Computed values

## MgY2Au(1 1 0) slab (P4/mmm), film thickness 7.8 Å
HISS+SOC results
electronic DOS in a window of about ±0.2 eV centered on the Fermi energy: 0.727 states/eV per atom

## NbSn2(1 0 0) slab (I4/mmm), film thickness 7.3 Å
AM05 results
electronic DOS in a window of about ±0.2 eV centered on the Fermi energy: 0.545 states/eV per atom

## ordered TiTa0.5Nb0.5N2(1 0 0) slab (I4/mmm), film thickness 10.8 Å
HSE06 results
electronic DOS in a window of about ±0.2 eV centered on the Fermi energy: 0.327 states/eV per atom

## Fe5Pt5Pd2 (C2/m), (100) surface, 6.0 Å film
MS1 results
electronic DOS in a window of about ±0.2 eV centered on the Fermi energy: 0.724 states/eV per atom
DOS spin polarization near EF: -21.51 %
largest atomic spin magnetic moment: 3.247 μ_B

## Li3PrSb2 (P-3m1), (10-10) surface, 3.9 Å film
PBEsol+U+SOC results
electronic DOS in a window of about ±0.2 eV centered on the Fermi energy: 0.433 states/eV per atom
largest atomic spin magnetic moment: 1.918 μ_B
maximum absolute local orbital moment: 1.802 μ_B

## Ni8InSn2 (Immm), (001) surface, 5.5 Å film
HSE06 results
electronic DOS in a window of about ±0.2 eV centered on the Fermi energy: 0.411 states/eV per atom

## VPd2(1 0 0) slab (Immm), film thickness 12.1 Å
r²SCAN results
electronic DOS in a window of about ±0.2 eV centered on the Fermi energy: 0.886 states/eV per atom

## TiRhSi(1 0 0) slab (Pnma), film thickness 12.4 Å
HSE06 results
electronic DOS in a window of about ±0.2 eV centered on the Fermi energy: 0.452 states/eV per atom

## MgIr2Zn6 (R-3m), (11-20) surface, 3.6 Å film
PBEsol results
remark: doubtful
electronic DOS in a window of about ±0.2 eV centered on the Fermi energy: 0.453 states/eV per atom

## HfTaN2(10-10) slab (P-3m1), film thickness 5.2 Å
HSE06 results
electronic DOS in a window of about ±0.2 eV centered on the Fermi energy: 0.232 states/eV per atom

## Au5Cu(1 0 0) slab (Cmmm), film thickness 9.8 Å
HSE12s results
remark: doubtful
electronic DOS in a window of about ±0.2 eV centered on the Fermi energy: 0.252 states/eV per atom

## CeRh2Sn2(1 0 0) slab (P4/nmm), film thickness 4.4 Å
mBEEF results
electronic DOS in a window of about ±0.2 eV centered on the Fermi energy: 0.847 states/eV per atom
DOS spin polarization near EF: 26.88 %
largest atomic spin magnetic moment: 0.640 μ_B

## TaNb2Mo3 (P4/mmm)
r2SCAN-L results
electronic DOS in a window of about ±0.2 eV centered on the Fermi energy: 0.628 states/eV per atom

## SrZn2(10-10) slab (P6_3/mmc), film thickness 5.0 Å
r²SCAN results
remark: doubtful
electronic DOS in a window of about ±0.2 eV centered on the Fermi energy: 0.460 states/eV per atom

## Fe2CoNi3(1 0 0) slab (Cmmm), film thickness 5.2 Å
r2SCAN+rVV10 results
remark: doubtful
electronic DOS in a window of about ±0.2 eV centered on the Fermi energy: 0.753 states/eV per atom
DOS spin polarization near EF: -73.51 %

## ordered VTa0.5Nb0.5O4(0 1 0) slab (Immm), film thickness 9.8 Å
r²SCAN results
electronic DOS in a window of about ±0.2 eV centered on the Fermi energy: 0.294 states/eV per atom
DOS spin polarization near EF: 98.80 %
largest atomic spin magnetic moment: 1.976 μ_B

## Ag5Se(10-10) slab (P-62m), film thickness 4.4 Å
PBEsol results
electronic DOS in a window of about ±0.2 eV centered on the Fermi energy: 0.395 states/eV per atom

## LaRu2SiAs(1 0 0) slab (I4mm), film thickness 12.6 Å
PBEsol results
electronic DOS in a window of about ±0.2 eV centered on the Fermi energy: 0.518 states/eV per atom

## Mo4ReS9Te (Cm), two-dimensional structure, 2-layer-thick film
LDA results
electronic DOS in a window of about ±0.2 eV centered on the Fermi energy: 0.453 states/eV per atom
largest atomic spin magnetic moment: 0.001 μ_B

## YSc2PtGa3Ge2 (Amm2), (010) surface, 11.9 Å film
PBEsol results
electronic DOS in a window of about ±0.2 eV centered on the Fermi energy: 0.245 states/eV per atom

## Ca3Hf2TaN6(1 0 0) slab (C2/m), film thickness 20.8 Å
PBEsol results
electronic DOS in a window of about ±0.2 eV centered on the Fermi energy: 0.156 states/eV per atom

## Sc3AuAl2 (P4/mmm), (110) surface, 12.0 Å film
r2SCAN+SOC results
electronic DOS in a window of about ±0.2 eV centered on the Fermi energy: 0.718 states/eV per atom

## Hf2ZrN(1 0 0) slab (Cmmm), film thickness 9.6 Å
PBEsol results
electronic DOS in a window of about ±0.2 eV centered on the Fermi energy: 0.796 states/eV per atom

## Zr3Ta2C5, (100) film, about 14 Å thick ({211} on the underlying cubic axes)
PBEsol results
electronic DOS in a window of about ±0.2 eV centered on the Fermi energy: 0.419 states/eV per atom

## Sc3O (P6_322)
r²SCAN results
electronic DOS in a window of about ±0.2 eV centered on the Fermi energy: 1.263 states/eV per atom

## WPd12(0 0 1) slab (Im-3), film thickness 7.3 Å
BLYP results
electronic DOS in a window of about ±0.2 eV centered on the Fermi energy: 1.064 states/eV per atom

## La4Sc (I4/mmm)
LDA results
electronic DOS in a window of about ±0.2 eV centered on the Fermi energy: 1.532 states/eV per atom

## Y4Rh2Au (R-3m), (10-11) surface, 4.1 Å film
optB88-vdW results
remark: doubtful
electronic DOS in a window of about ±0.2 eV centered on the Fermi energy: 0.909 states/eV per atom

## CeIr2Sn2(1 0 0) slab (P4/nmm), film thickness 8.8 Å
TASK results
electronic DOS in a window of about ±0.2 eV centered on the Fermi energy: 0.917 states/eV per atom
DOS spin polarization near EF: 23.34 %
largest atomic spin magnetic moment: 0.474 μ_B

## Hf2RuRh(1 1 0) slab (Fm-3m), film thickness 6.8 Å
BEEF-vdW results
remark: doubtful
electronic DOS in a window of about ±0.2 eV centered on the Fermi energy: 0.644 states/eV per atom

## Ti2CO (I41/amd), (110) surface, 7.5 Å film
HSE06 results
electronic DOS in a window of about ±0.2 eV centered on the Fermi energy: 0.234 states/eV per atom

## Ti2NbSn (Cmcm)
r²SCAN results
electronic DOS in a window of about ±0.2 eV centered on the Fermi energy: 0.846 states/eV per atom